First-principles data

Task: estimate the HISS result for the (Zn_Si + Si_i) complex in diamond cubic Si in Fd-3m (net spin moment: 1 μB for charge +1, 0 μB for charge 0) (remark: it has rearranged away from the named sites).
Answer: mass-weighted displacement ΔQ between the charge states (+1/0) 0.26 amu^½ Å and largest displacement of an atom between the charge states (+1/0) 0.01 Å

Q: What does r²SCAN give for a Mo_Si center in 3C-SiC (net spin moment: 1 μB for charge +1, 2 μB for charge 0)?
A: The mass-weighted displacement ΔQ between the charge states (+1/0) is 0.56 amu^½ Å and the largest displacement of an atom between the charge states (+1/0) is 0.05 Å.

Q: What does HISS give for a Fe_i center in baddeleyite-type HfO2 (net spin moment: 4 μB for charge +2, 3 μB for charge +1)?
A: The mass-weighted displacement ΔQ between the charge states (+2/+1) is 2.11 amu^½ Å and the largest displacement of an atom between the charge states (+2/+1) is 0.12 Å.

Task: estimate the DD-r²SCAN result for a Be_Al center in α-Al2O3 (net spin moment: 1 μB for charge 0, 0 μB for charge -1).
Answer: mass-weighted displacement ΔQ between the charge states (0/-1) 1.62 amu^½ Å and largest displacement of an atom between the charge states (0/-1) 0.16 Å

Task: estimate the HSE06 result for a Cl_N center in wurtzite AlN (net spin moment: 0 μB for charge +2, 1 μB for charge +1).
Answer: mass-weighted displacement ΔQ between the charge states (+2/+1) 1.88 amu^½ Å and largest displacement of an atom between the charge states (+2/+1) 0.24 Å